Simulation summary

Within PBEsol, a sheet of ZrPt3Se8 (remark: doubtful: the cell and its end members may not have kept one structure) is found to have a ΔE<sub>mix</sub> vs. isostructural 2D PtSe<sub>2</sub> and 2D ZrSe<sub>2</sub> of 83.99 meV/atom.